Calculated properties

We ran r2SCAN on H2Si2O3 (P321) and found that its high-frequency dielectric constant ε∞ (r2SCAN) is 2.18. We ran r2SCAN on the (201) facet of lithium telluride Li₃Te₂ (P4/nmm, tetragonal) and found that its surface energy γ is 0.18 J m⁻². When sodium-doped ZnTe with a dopant concentration of 10^18.5 cm⁻³, annealed at 450 °C after growth at 830 °C, an anion share of 0.67 and a hydrogen partial pressure of 10^−1 bar is calculated with VASP (PBEsol), the log10 hole carrier concentration (cm-3) is 18.80, the log10 of the solubility limit in cm⁻³ is 18.79 and the dopant chemical potential relative to saturation is -0.0666 eV. When the H₂N–Si(O)–Si–NH₂ surface dimer under +1% strain is calculated with PBE, the strain plus steric repulsion energy is 0.76 eV per dimer and the ionisation energy I is 3.97 eV. When anticotunnite Mg₂Si is calculated with r2SCAN, the formation energy from the elements is -0.12 eV atom⁻¹. In the lab, Mg2Si (cubic, Fm-3m) shows a formation enthalpy of -63.59 kJ/mol. We ran r2SCAN on the thulium copper silicide Tm₃Cu₄Si₄ (Immm, orthorhombic) and found that its formation energy from the elements is -0.69 eV atom⁻¹. We ran r2SCAN+rVV10 on LaH2 (P3m1) and found that its net spin moment is 0.05 Bohr magnetons per atom. We ran r2SCAN+D4 on the CuKrAt (103) surface (P4/nmm, tetragonal) and found that its surface energy γ is 0.07 J m⁻².